Computed values

* Ce₃O₂Se₃ (space group I4/mmm), temperature: 1200: PET-OMat difference between the largest and the smallest expansion along the cell's axes, from 300 K to 1200 K, in dynamics under a universal potential 5.1 10⁻⁶/K
* Li₃MgAg₆ (space group P4mm), (110) slab: r²SCAN work function 3.78 eV